First-principles data

Formula  System  Method  Result
zinc-blende silicon carbide  Cr substituting for Si, neutral, 2 unpaired electrons  DFT (r2SCAN)  Cr self-force constant (same in all directions) 21.8 eV/Å²
β-silicon nitride  Cr substituting for Si, neutral, 2 unpaired electrons  DFT (PBEsol)  smallest eigenvalue of the on-site force-constant matrix of Cr 23.6 eV/Å²; middle eigenvalue of the on-site force-constant matrix of Cr 30.5 eV/Å²; on-site IFC of Cr (stiffest axis) 33.2 eV/Å²